Within G0W0@ωB97X-D3(BJ)//ωB97X-D3(BJ), gaseous Si(CF3)F2 (name: difluoro(trifluoromethyl)silicon) (remark: not checked against measurements) is found to have a binding energy of occupied level 13, counted from the highest, with levels of like energy grouped of 21.0 eV, a binding energy of occupied level 14, counted from the highest, with levels of like energy grouped of 24.0 eV, a binding energy of occupied level 15, counted from the highest, with levels of like energy grouped of 38.4 eV and a binding energy of occupied level 16, counted from the highest, with levels of like energy grouped of 40.9 eV.

Within G0W0@ωB97X-D3(BJ)//ωB97X-D3(BJ), gaseous BMe(OEt) (name: ethoxo(methyl)boron) (remark: not checked against measurements) is found to have a binding energy of occupied level 13, counted from the highest, with levels of like energy grouped of 16.6 eV, a binding energy of occupied level 14, counted from the highest, with levels of like energy grouped of 17.8 eV, a binding energy of occupied level 15, counted from the highest, with levels of like energy grouped of 21.1 eV, a binding energy of occupied level 16, counted from the highest, with levels of like energy grouped of 22.7 eV, a binding energy of occupied level 17, counted from the highest, with levels of like energy grouped of 24.7 eV and a binding energy of occupied level 18, counted from the highest, with levels of like energy grouped of 31.9 eV.

gaseous SiEtF3 (name: ethyltrifluorosilane) was studied in G0W0@ωB97X-D3(BJ)//ωB97X-D3(BJ), where its binding energy of occupied level 13, counted from the highest, with levels of like energy grouped equals 19.9 eV.

gaseous WO2I2 (name: diiododioxotungsten) was studied in G0W0@ωB97X-D3(BJ)//ωB97X-D3(BJ) (remark: not checked against measurements), where its binding energy of occupied level 13, counted from the highest, with levels of like energy grouped equals 21.7 eV and its binding energy of occupied level 14, counted from the highest, with levels of like energy grouped equals 28.7 eV.

gaseous MnO(OH)2 (name: dihydroxooxomanganese) was studied in G0W0@ωB97X-D3(BJ)//ωB97X-D3(BJ) (remark: not checked against measurements), where its binding energy of occupied level 13, counted from the highest, with levels of like energy grouped equals 14.1 eV, its binding energy of occupied level 14, counted from the highest, with levels of like energy grouped equals 14.4 eV, its binding energy of occupied level 15, counted from the highest, with levels of like energy grouped equals 14.8 eV, its binding energy of occupied level 16, counted from the highest, with levels of like energy grouped equals 15.0 eV, its binding energy of occupied level 17, counted from the highest, with levels of like energy grouped equals 17.2 eV and its binding energy of occupied level 18, counted from the highest, with levels of like energy grouped equals 17.3 eV.

Within G0W0@ωB97X-D3(BJ)//ωB97X-D3(BJ), gaseous Co(allyl)(CO)2 (name: (allyl)dicarbonylcobalt) (remark: not checked against measurements) is found to have a binding energy of occupied level 13, counted from the highest, with levels of like energy grouped of 18.9 eV, a binding energy of occupied level 14, counted from the highest, with levels of like energy grouped of 22.0 eV, a binding energy of occupied level 15, counted from the highest, with levels of like energy grouped of 25.7 eV and a binding energy of occupied level 16, counted from the highest, with levels of like energy grouped of 34.5 eV.

Within G0W0@ωB97X-D3(BJ)//ωB97X-D3(BJ), gaseous SbOF2 (name: difluorooxoantimony) (remark: not checked against measurements) is found to have a binding energy of occupied level 13, counted from the highest, with levels of like energy grouped of 19.7 eV, a binding energy of occupied level 14, counted from the highest, with levels of like energy grouped of 29.1 eV, a binding energy of occupied level 15, counted from the highest, with levels of like energy grouped of 31.2 eV and a binding energy of occupied level 16, counted from the highest, with levels of like energy grouped of 36.5 eV.

gaseous WCl5(OiPr) (name: pentachloro(isopropoxo)tungsten) was studied in G0W0@ωB97X-D3(BJ)//ωB97X-D3(BJ) (remark: not checked against measurements), where its binding energy of occupied level 13, counted from the highest, with levels of like energy grouped equals 16.2 eV, its binding energy of occupied level 14, counted from the highest, with levels of like energy grouped equals 16.6 eV, its binding energy of occupied level 15, counted from the highest, with levels of like energy grouped equals 18.1 eV, its binding energy of occupied level 16, counted from the highest, with levels of like energy grouped equals 20.7 eV, its binding energy of occupied level 17, counted from the highest, with levels of like energy grouped equals 23.4 eV and its binding energy of occupied level 18, counted from the highest, with levels of like energy grouped equals 24.5 eV.

Within G0W0@ωB97X-D3(BJ)//ωB97X-D3(BJ), gaseous Ir(PF3)4 (name: tetrakis(trifluorophosphine)iridium) (remark: not checked against measurements) is found to have a binding energy of occupied level 13, counted from the highest, with levels of like energy grouped of 16.1 eV, a binding energy of occupied level 14, counted from the highest, with levels of like energy grouped of 16.5 eV, a binding energy of occupied level 15, counted from the highest, with levels of like energy grouped of 16.7 eV, a binding energy of occupied level 16, counted from the highest, with levels of like energy grouped of 17.7 eV, a binding energy of occupied level 17, counted from the highest, with levels of like energy grouped of 18.9 eV and a binding energy of occupied level 18, counted from the highest, with levels of like energy grouped of 19.6 eV.

gaseous P(SiMe3)Cl2 (name: dichloro(trimethylsilyl)phosphine) was studied in G0W0@ωB97X-D3(BJ)//ωB97X-D3(BJ), where its binding energy of occupied level 13, counted from the highest, with levels of like energy grouped equals 19.1 eV.

Within G0W0@ωB97X-D3(BJ)//ωB97X-D3(BJ), gaseous RuI2(CO)3 (name: tricarbonyldiiodoruthenium) (remark: not checked against measurements) is found to have a binding energy of occupied level 13, counted from the highest, with levels of like energy grouped of 20.3 eV, a binding energy of occupied level 14, counted from the highest, with levels of like energy grouped of 20.5 eV, a binding energy of occupied level 15, counted from the highest, with levels of like energy grouped of 20.8 eV and a binding energy of occupied level 16, counted from the highest, with levels of like energy grouped of 36.2 eV.

Within G0W0@ωB97X-D3(BJ)//ωB97X-D3(BJ), gaseous CrO2(OiPr)2 (name: diisopropoxodioxochromium) (remark: not checked against measurements) is found to have a binding energy of occupied level 13, counted from the highest, with levels of like energy grouped of 15.3 eV, a binding energy of occupied level 14, counted from the highest, with levels of like energy grouped of 15.3 eV, a binding energy of occupied level 15, counted from the highest, with levels of like energy grouped of 15.8 eV, a binding energy of occupied level 16, counted from the highest, with levels of like energy grouped of 16.9 eV, a binding energy of occupied level 17, counted from the highest, with levels of like energy grouped of 19.7 eV and a binding energy of occupied level 18, counted from the highest, with levels of like energy grouped of 22.8 eV.

Within G0W0@ωB97X-D3(BJ)//ωB97X-D3(BJ), gaseous BMe2(OH2) (name: aquadimethylboron) (remark: not checked against measurements) is found to have a binding energy of occupied level 13, counted from the highest, with levels of like energy grouped of 22.4 eV and a binding energy of occupied level 14, counted from the highest, with levels of like energy grouped of 34.4 eV.

Within G0W0@ωB97X-D3(BJ)//ωB97X-D3(BJ), gaseous TaCl5(CO) (name: carbonylpentachlorotantalum) (remark: not checked against measurements) is found to have a binding energy of occupied level 13, counted from the highest, with levels of like energy grouped of 25.5 eV and a binding energy of occupied level 14, counted from the highest, with levels of like energy grouped of 37.3 eV.

Within G0W0@ωB97X-D3(BJ)//ωB97X-D3(BJ), gaseous Rh(OAc)3 (name: tris(acetato)rhodium) (remark: not checked against measurements) is found to have a binding energy of occupied level 13, counted from the highest, with levels of like energy grouped of 16.5 eV, a binding energy of occupied level 14, counted from the highest, with levels of like energy grouped of 16.9 eV, a binding energy of occupied level 15, counted from the highest, with levels of like energy grouped of 18.5 eV, a binding energy of occupied level 16, counted from the highest, with levels of like energy grouped of 24.4 eV, a binding energy of occupied level 17, counted from the highest, with levels of like energy grouped of 30.3 eV and a binding energy of occupied level 18, counted from the highest, with levels of like energy grouped of 33.5 eV.

gaseous Zr(OEt)4 (name: tetraethoxozirconium) was studied in G0W0@ωB97X-D3(BJ)//ωB97X-D3(BJ) (remark: not checked against measurements), where its binding energy of occupied level 13, counted from the highest, with levels of like energy grouped equals 23.6 eV, its binding energy of occupied level 14, counted from the highest, with levels of like energy grouped equals 29.5 eV and its binding energy of occupied level 15, counted from the highest, with levels of like energy grouped equals 37.1 eV.